formula  symmetry  case  method  result
Ti6GaSb  Pm-3  -  PET-OMat-S (machine-learned potential)  heat of formation -0.33 eV atom⁻¹
Ca₃SrS₄  P4/mmm  -0.75% [110] uniaxial strain  BEEF-vdW  lowest zone-center optical phonon frequency (negative if imaginary) 73.16 cm^-1